{"formula": "La6As3P2S", "sg": "C2/m", "xc": "r²SCAN+rVV10", "optical absorption per unit volume of a small spherical particle in water between 400 and 700 nm [μm²/μm³]": 10, "optical absorption per unit volume of a small spherical particle in water between 700 and 1350 nm [μm²/μm³]": 2.9}
{"formula": "Mg5RhIn2", "sg": "I4/mmm, tetragonal", "xc": "r2SCAN", "Drude plasma frequency [eV]": 6.27, "√⟨v_F²⟩ [×10⁵ m/s]": 9.62, "resistivity–mean free path product (ρλ) [×10⁻¹⁶ Ω m²]": 12.6, "minimum unscreened plasma frequency [eV]": 6.08, "ħω_p (max) [eV]": 6.37, "resistivity–mean free path product along the best axis [×10⁻¹⁶ Ω m²]": 12.6}
{"formula": "defect chalcopyrite CdAl2S4", "sg": "I-4", "xc": "r2SCAN", "stiffness matrix element C11 [GPa]": 64.2, "stiffness matrix element C12 [GPa]": 29.2, "stiffness matrix element C13 [GPa]": 37.1, "stiffness matrix element C33 [GPa]": 60.1, "stiffness matrix element C44 [GPa]": 34.8, "stiffness matrix element C66 [GPa]": 30.6}
{"formula": "RbYbZrF7", "sg": "Cmcm, orthorhombic", "xc": "r2SCAN", "m_e* [m0]": 12.00}
{"formula": "Gd3YO6", "sg": "Cmc21", "xc": "HSE06", "calculated minimum direct energy gap [eV]": 5.49}
{"formula": "Rh5IrB4", "sg": "C2/m, monoclinic", "case": "193Ir Mössbauer parameters", "xc": "r2SCAN", "isomer shift (IS) at the Ir site relative to Ir metal [mm/s]": -0.65}
{"formula": "PbCuScSe3", "sg": "Cmcm, orthorhombic", "xc": "HSE06", "calculated minimum direct energy gap [eV]": 1.86, "calculated band gap with SOC [eV]": 1.22, "calculated minimum direct band gap with spin-orbit coupling [eV]": 1.68}
{"formula": "MgMnAu4", "sg": "P4/mmm, tetragonal", "xc": "r2SCAN", "calculated bandgap energy [eV]": 0.00}